Calculated properties

compound & case & functional & result \\
\hline
gaseous TaOI⁺ & doublet, cation of: iodooxotantalum & ωB97X-D3(BJ) & Ta-O distance 1.668 Å; Ta-I distance 2.519 Å; I-Ta-O angle 105 degrees \\
first transition state of Ta-O bond breaking in the aqueous etching of Ta$_{2}$O$_{5}$ by HCl (modeled with the TaO(OH)$_{2}$-OTaO(OH)$_{2}$ cluster) & 3 further explicit waters, etchant at 1 mol/L, its parts already together, a path on which the metal first binds the new group; at this point: Ta-Cl forms & B3LYP-D4/C-PCM & Ta-O distance (bond to the leaving group) 2.088 Å; magnitude of the imaginary frequency 68 cm-1; Ta-Cl distance (forming bond) 3.596 Å; angle between the forming bond and the bond to the leaving group 85 degrees \\
gaseous Ta(O)Me⁺ & doublet, cation of: methyloxotantalum & ωB97X-D3(BJ) & Ta-O distance 1.667 Å; Ta-C distance 2.080 Å; C-Ta-O angle 100 degrees \\
first transition state of Ta-O bond breaking in the aqueous etching of Ta$_{2}$O$_{5}$ by H$_{3}$PO$_{4}$ (modeled with the TaO(OH)$_{2}$-OTaO(OH)$_{2}$ cluster) & 3 further explicit waters, etchant at 1 mol/L, a path on which the metal first binds the new group; at this point: Ta-O forms & B3LYP-D4/C-PCM & Ta-O distance (bond to the leaving group) 1.916 Å; magnitude of the imaginary frequency 156 cm-1; Ta-O distance (forming bond) 2.761 Å; angle between the forming bond and the bond to the leaving group 78 degrees \\
second TS in the aqueous Ta-O bond-breaking reaction between H$_{3}$PO$_{4}$ and the TaO(OH)$_{2}$-OTaO(OH)$_{2}$ cluster model of Ta$_{2}$O$_{5}$ & 3 further explicit waters, etchant at 1 mol/L, a path on which the metal first binds the new group; at this point: 2 H transfers & B3LYP-D4/C-PCM & Ta-O distance (bond to the leaving group) 2.068 Å; magnitude of the imaginary frequency 837 cm-1 \\
sixth transition state in the aqueous cleavage of the Ta-O bond of TaO(OH)2-OTaO(OH)2 (a cluster model of Ta2O5) by two HF & 3 further explicit waters, etchant at 1 mol/L, its parts already together, a path on which the metal first binds the new group; at this point: Ta-O breaks & B3LYP-D4/C-PCM & Ta-O distance (bond to the leaving group) 3.269 Å; magnitude of the imaginary frequency 126 cm-1 \\